Calculated properties

r2SCAN+rVV10 predicts that a neutral germanium-on-niobium antisite defect (site 1 of 2) in triclinic GeNb4Se8 in P-1 (26-atom supercell) has an average displacement of first-nearest-neighbor atoms away from the defect site of 0.068 angstrom and a maximum host-atom displacement of 0.322 angstrom. r²SCAN gives a neutral zinc-on-platinum antisite defect (site 2 of 5) in tetragonal AgPt12Zn3 in P4/mmm (32-atom supercell) an average displacement of first-nearest-neighbor atoms away from the defect site of -0.029 angstrom and a maximum host-atom displacement of 0.049 angstrom. r²SCAN gives a neutral zirconium-on-indium antisite defect (12-fold site) in tetragonal In5IrZr in P4/mmm (28-atom supercell) an average displacement of first-nearest-neighbor atoms away from the defect site of -0.044 angstrom and a maximum host-atom displacement of 0.119 angstrom. r²SCAN predicts that a neutral selenium-on-sulfur antisite defect in orthorhombic Cd3S2Se in Immm (30-atom supercell) has an average displacement of first-nearest-neighbor atoms away from the defect site of 0.062 angstrom and a maximum host-atom displacement of 0.066 angstrom. r²SCAN gives a neutral ruthenium monovacancy in tetragonal Ga4Pt3RuY2 in P-4m2 (40-atom supercell) an average displacement of first-nearest-neighbor atoms away from the defect site of -0.254 angstrom and a maximum host-atom displacement of 0.274 angstrom. r²SCAN gives a neutral Sb-on-Zr antisite (5-fold site) in Zr5Sb3 in P63/mcm (48-atom cell) an average displacement of first-nearest-neighbor atoms away from the defect site of -0.026 angstrom and a maximum host-atom displacement of 0.206 angstrom. r²SCAN predicts that a neutral lead monovacancy in orthorhombic Cs2MgPb in Cmcm (32-atom supercell) has an average displacement of first-nearest-neighbor atoms away from the defect site of -0.009 angstrom and a maximum host-atom displacement of 0.169 angstrom. r²SCAN predicts that a neutral Si vacancy in Cu2MnSiS4 in I-42m (32-atom cell) has an average displacement of first-nearest-neighbor atoms away from the defect site of 0.095 angstrom and a maximum host-atom displacement of 0.166 angstrom. r²SCAN gives a neutral Hf vacancy (site 1 of 2) in Hf4Nb2C3N3 in P2/m (24-atom cell) an average displacement of first-nearest-neighbor atoms away from the defect site of 0.094 angstrom and a maximum host-atom displacement of 0.120 angstrom. r²SCAN predicts that a neutral Cd vacancy (site 3 of 5) in MgCd5S6 in P3m1 (48-atom cell) has an average displacement of first-nearest-neighbor atoms away from the defect site of -0.014 angstrom and a maximum host-atom displacement of 0.115 angstrom. r²SCAN gives a neutral Si vacancy (next to 1 Ge and 3 Si) in Si2GeSn in Ama2 (32-atom cell) (remark: doubtful: a label or description may not fit the structure that was computed) an average displacement of first-nearest-neighbor atoms away from the defect site of -0.622 angstrom. r²SCAN predicts that a neutral In-on-Ag antisite in Au2AgIn2Sn in P-4m2 (24-atom cell) has an average displacement of first-nearest-neighbor atoms away from the defect site of 0.033 angstrom and a maximum host-atom displacement of 0.150 angstrom.